formula & space group & measured & functional & Cr spin magnetic moment m_s [Bohr magnetons] \\
\hline
uvarovite (Ca₃Cr₂O₁₂Si₃) & - & - & revPBE+D3 & 2.40 \\
CrF3 & R-3c & ordered moment = 3 μB (rhombohedral VF3 type, for Cr, neutron diffraction) & r²SCAN+rVV10 & 2.37 \\